Simulation summary

[rev-vdW-DF2//r²SCAN+rVV10] α-cristobalite SiO2(101) with 4.9 single silanols per nm², reaction O-SiMe3* + O → O-SiMe2(CH2)* + OH (hydrogen abstraction by a radical; following O-H* + SiMe3(NMe2) → O-SiMe3* + HNMe2; the grafted Si is bonded to one O of the surface), 1.63 nm² cell (remark: not checked against measurements; its electronic state is in doubt): reverse reaction barrier relative to the adsorbed product state = 0.19 eV, overall barrier height, largest energy difference between any state and a later, higher one, counting desorption = 0.18 eV
[CCSD(T)//ωB97X-D3(BJ)] the gas-phase ion-pair formation e⁻ + WSCl3 → WSCl2⁺ + Cl⁻ + e⁻ (remark: not checked against measurements; some of this molecule's thresholds have a large triples correction): reaction threshold energy from thermochemistry at 0 K = 8.49 eV
[r²SCAN on r²SCAN+rVV10 geometries] AlN(10-10), with one NH2 on each top Al and one H on each top N, surface N atom (bonded to 2 H and Al, and to Al of the adsorbate; donating 2 H bonds to N; level with the adsorbate-free surface's top heavy atom) beside the adsorbed product of the step N-AlMeCl* + NH3 → N-AlCl(NH2)* + CH4 (earlier: AlMe2Cl monomer binds at N-H and loses Me as CH4), coverage 1.08 per nm² (remark: the product may have lower forms): net Bader charge of the nitrogen atom in the ground state = -1.76 e, final-state partial charge on N from Bader analysis, including the charge of the core hole = -1.53 e
[rev-vdW-DF2] the reaction AlI* → Al* + I* on Al-terminated γ-TiAl(110) (remark: this method puts whole depositions too far uphill): energy of reaction with all species adsorbed separately = 0.74 eV
[r²SCAN+rVV10//rev-vdW-DF2] IrCl* dissociation to Ir* and Cl* on Ir(111) at a preadsorbed Si coverage of 16.5 nm⁻², 1.03 nm² surface supercell (remark: the same calculation in rev-vdW-DF2 missed its lab check on clean surfaces' barriers; the surface itself rearranges; the layer rearranges into a lower form than its reference; an adsorbed state may be short-lived; the layer has a lower arrangement that the search missed; the saddle has no imaginary mode on a rigid slab; counts from the reactant's rearranged layer; the top may be too high, as its layer is in a higher form than the reactant's; the layer is metastable): forward activation barrier from the adsorbed reactant = 0.67 eV
[HISS] substitutional chlorine impurity (Cl_O) in an amorphous oxide of In and Zn in the atomic ratio 2:1, at an O site originally bonded to Zn at 1.87 Å, In at 2.04 Å, Zn at 2.05 Å, Fermi level at the conduction band minimum, against ½Cl2 and ½O2 (remark: a learned potential made the glass; not checked against measurements; one site in one model): E_f (q = +1) = 1.12 eV, E_f (q = -1) = 1.54 eV
[ωB97M-V//ωB97X-D3(BJ)] gas-phase dissociative ionization e⁻ + Ru(EtCp)Et → Ru(EtCp)⁺ + C2H5 + 2 e⁻ (remark: not checked against measurements): reaction threshold energy from thermochemistry at 0 K = 8.65 eV
[r²SCAN] c-In₂O₃, Ni_In, charge-state-specific ground-state geometry (remark: not checked against measurements): relaxation volume at charge -1, Fermi level at the top of the valence band = -5.5 Å³, relaxation volume for q = -1, E_F at the CBM = -10.9 Å³
[DD-r²SCAN] zinc-blende SiGe (F-43m), vanadium (V, which isn't a vacancy) on Si's site, an ordered alloy, in its lowest form at each charge (remark: not checked against measurements): triply degenerate eigenvalue of the elastic dipole tensor (q = -1, E_F = E_v, > 0 for dilatation of the crystal) = 3.6 eV
[rev-vdW-DF2] I-transfer step from adsorbed MoO₂I₂ to the Mo(321) surface, MoO₂I₂* → MoO₂I* + I* (remark: this method missed its lab check; it probably has a faster way to split): forward activation barrier from the adsorbed reactant = 0.19 eV, E_TS − E(gas-phase reactant) = -6.87 eV
[transition-state theory on rev-vdW-DF2//r²SCAN+rVV10] amorphous HfO₂ surface bearing 6.7 OH groups per nm², reaction O-H* + Ru(EtCp)(NC4H4) → O-Ru(EtCp)* + pyrrole (Ru(EtCp)(NC4H4) = (ethylcyclopentadienyl)(pyrrolyl)ruthenium), lateral cell area 1.19 nm², under 10 Pa of gas (remark: this method missed its lab check on sticking probabilities; one patch of a glass that a learned potential made): log10 of the site-normalized net reaction rate in s⁻¹ at 150 °C, with competing channels neglected = -7.3, log10 of the site-normalized net reaction rate in s⁻¹ at 250 °C, with competing channels neglected = -3.2, log10 of the site-normalized net reaction rate in s⁻¹ at 350 °C, with competing channels neglected = -2.6, log10 of the site-normalized net reaction rate in s⁻¹ at 450 °C, with competing channels neglected = -2.5
[r²SCAN] amorphous In-Ga-Zn oxide (In:Ga:Zn = 3:1:2), O atom (bonded to 2 In, 1 Ga and 1 Zn; 3.03 Å from the defect) at an O vacancy holding two H (charge +2; as one H on metal and a hydroxyl; the missing O was bonded to 1 In, 1 Ga and 2 Zn; nearest metals Zn at 1.7 Å, Ga at 2.0 Å, Zn at 2.1 Å, In at 3.0 Å and Ga at 3.4 Å) (remark: not checked against measurements; a learned potential made the glass; includes a lasting rearrangement of the glass; without the cell's charged background, about 0.2 eV higher per unit of positive charge; with the core hole its sign may differ): initial-state O 1s core-level binding energy shift relative to the O average in the defect-free film = 0.01 eV, initial-state O 1s core-level shift (CLS) from the same atom's binding energy in the pristine structure = -0.30 eV
[ωB97M-V//ωB97X-D3(BJ)] gaseous Co(O)H2, name: dihydridooxocobalt (remark: a species has a lower, rearranged form; a ground state's spin is unsure; the neutral has a lower form): change in anion energy upon geometry optimization from the neutral structure = -0.66 eV
[HSE06 on r²SCAN geometries] amorphous indium gallium zinc oxide with an atomic ratio of In:Ga:Zn = 2:1:1, In atom (neighbours O at 2.07, 2.08, 2.11, 2.16 and 2.24 Å; nearest metal Zn at 3.12 Å; 3.38 Å from the defect) at interstitial H (charge 0; as H on metal; nearest metals In at 1.9 Å, Ga at 2.5 Å, In at 3.0 Å, Zn at 3.2 Å and In at 3.3 Å) (remark: a learned potential made the glass; the structure isn't a minimum in HSE06; this method's Ga and In couplings were 30 to 70% too small in two measured radicals; the isotropic part lacks core polarization; this form is never the stable one in HSE06): Fermi contact term for ¹¹⁵In = -38.0 MHz, ¹¹⁵In A-tensor principal value (smallest by absolute value) = -37.4 MHz, principal hyperfine parameter A_ii of ¹¹⁵In (second largest in magnitude) = -38.3 MHz, largest-magnitude eigenvalue of the In-115 hyperfine matrix = -38.4 MHz
[detailed balance with unit sticking on r²SCAN+rVV10//rev-vdW-DF2] Cu(hfac)(vtms) adsorbed on Cu(111), hfac: hexafluoroacetylacetonate, vtms: vinyltrimethylsilane, SiC5H12 (remark: the same calculation in rev-vdW-DF2 missed its lab check on binding energies): log10 k_des (s⁻¹) at 200 °C = 0.1, log10 k_des (s⁻¹) at 300 °C = 3.1, log10 k_des (s⁻¹) at 400 °C = 5.2
[CCSD(T)//PBE0-D3(BJ)] the gas-phase reaction SnI4 + H2O → SnI3(OH) + HI (remark: not checked against measurements; the barrier from the reactants' complex may be much higher): apparent enthalpy barrier of the single step at 298 K, relative to infinitely separated reactants = 92.1 kJ mol⁻¹
[HSE06 (relaxed in HSE06)] substitutional chlorine impurity (Cl_O) in an amorphous oxide of Ga and Zn in the atomic ratio 1:1, in place of an O atom that was bonded to two Ga (1.92, 1.96 Å) and two Zn (2.00, 2.21 Å) (remark: a learned potential made the glass; not checked against measurements; one site in one model): ΔE_rxn of O vacancy filling (½Cl₂ reference, charge 0 → +1, E_F = E_C, negative when favored) = -2.39 eV, ΔE_rxn of O vacancy filling (½Cl₂ reference, charge +2 → +1, E_F = E_C, negative when favored) = -3.29 eV
[GGA-PBEsol] pristine Si(001)(2×1), band of the wag of SiH2 bonded to Ge and Si (mixed with the twist of SiH2 bonded to Ge and Si; one mode per cell) at the reacting site after the step Si2H6(g) → Si2H5* + H* (at the two atoms of one dimer (bare Si and bare Ge)), 2.4 nm² supercell (remark: not checked against measurements; the product may have lower forms; rough, from few k-points): infrared band strength per cell, summed over the two in-plane axes = 350 km/mol
[ωB97X-D3(BJ)] gaseous AsEt2⁻, singlet, anion of: diethylarsenic: Hirshfeld charge of the arsenic atom = -0.44 e, Hirshfeld charge on each ethyl group = -0.28 e
[r²SCAN+rVV10] polar Pca2₁ HfO₂ containing Gd on 6.25% of cation sites together with compensating O-site vacancies on 1.56% of O sites, stress-free, single Hf₃₀Gd₂O₆₃ special quasirandom structure, collective polarization reversal through the Pbcm intermediate with oxygen crossing the cation planes: mean anion displacement relative to the cations = 0.700 Å, effective charge of an anion over its travel = -2.04 e
[r²SCAN ΔSCF on r²SCAN+rVV10 geometries] amorphous Al₂O₃ bearing 7.2 OH groups per square nanometer, surface Al atom (bonded to 4 O, and to O of the adsorbate; 1.8 Å below the adsorbate-free surface's top heavy atom) beside reacted MeSO3H (split into CH3O3S (on Al) and H (on O)), 0.90 nm⁻² coverage (remark: its lab check passed, but had no case like this; one small patch, and a learned potential made the glass; the surface is metastable, as it has a lower form; other products may be lower): Al 2p3/2 chemical shift referenced to the substrate's own Al 2p3/2 line = 0.55 eV, initial-state Al 2p3/2 chemical shift referenced to the substrate signal = 0.38 eV, Al 2p3/2 core-level shift from the substrate line (final-state part only) = 0.17 eV
[ωB97M-V//ωB97X-D3(BJ)] gas-phase reaction HfCpCl3 + SiH3OH → Hf(OSiH3)CpCl2 + HCl, second reactant: a molecular model of a lone silanol, in its smallest model; surface modeled: silica: Eckart-barrier tunneling enhancement factor at the highest saddle point at 100 °C = 1, Eckart-barrier tunneling enhancement factor at the highest saddle point at 200 °C = 1, Eckart-barrier tunneling enhancement factor at the highest saddle point at 300 °C = 1, Eckart-barrier tunneling enhancement factor at the highest saddle point at 400 °C = 1
[ωB97M-V//PBE0-D3(BJ)] gaseous TaMe4: electronic ground-state spin multiplicity = 2
[r²SCAN] Σ5 (001) twist grain boundary in bcc Fe (remark: this method missed its lab check; r2SCAN probably overstates its magnetism): grain boundary energy per unit area = 1.221 J m⁻², grain-boundary free volume per unit area = 0.34 Å